Computed values

When Bi2Ge2S5 (Pm) is calculated with r2SCAN+rVV10, the volume is 23.2 Å3/atom.

We ran r2SCAN+U on V2O2(AsO4) (P2_12_12_1) and found that its rigidity modulus is 72 GPa and its Young's modulus E is 181 GPa.

We ran r2SCAN on CsLiFe2Se4 (Pma2) and found that its volume is 30.4 Å3/atom.

When Cs3MgInSn3 (P21/m) (no spin) is calculated with r2SCAN, the E_f is -0.34 eV atom⁻¹.

We ran r2SCAN+U on CdI2-type CoO2 and found that its maximum local magnetic moment is 1.04 μB, its saturation magnetization is 0.00 T and its energy of the lowest non-ferromagnetic order relative to the ferromagnetic state is -18.5 meV per magnetic atom.

We ran r2SCAN on LuInF6 (Fm-3m) and found that its E_f is -3.56 eV atom⁻¹.

When the (213) surface of K2HgZnH4 (I-42m) is calculated with r2SCAN (remark: perhaps lowered by a distortion), the surface energy per unit area is 0.17 J m⁻².

We ran r2SCAN+rVV10 on Si3O5NH (Cm) and found that its volume is 16.1 Å3/atom.

When VCo3Be2 (Pmma) (double counting: fixed, bands: r2scan, kelvin: 600) is calculated with r2SCAN+DMFT at 600 K with a fixed double counting, paramagnetic, the energy gap from paramagnetic DMFT is 0.0 eV, the effective mass enhancement from dynamical mean-field theory is 1.33, the DMFT Sommerfeld coefficient per mole of formula units is 3.4 mJ/(mol K²), the largest long-lived local moment along one axis in paramagnetic DMFT is 0.09 μB and the max. local √⟨m_z²⟩ (DMFT) is 1.77 μB.

We ran r2SCAN+U on Sr10Ni5O19 (Immm) (remark: the magnetic order is undecided) and found that its maximum local magnetic moment is 0.92 μB, its saturation magnetization is 0.05 T, its absolute DOS spin polarization at EF is 98 % and its energy of the lowest non-ferromagnetic order relative to the ferromagnetic state is 2 meV per magnetic atom.

When Bi2MnO4 (P21/c) is calculated with r2SCAN, the calculated energy band gap is 1.22 eV.

We ran r2SCAN on Sr2YBiSe5 (C2/m) and found that its E_f is -1.78 eV atom⁻¹.